Simulation summary

Crystal	Symmetry	Case	Method	Formation energy [eV]
NiNb$_{4}$P	P4/mcc	neutral $\mathrm{P_{Ni}}$, vs. pure elements, 24 atoms/cell	r2SCAN	-2.33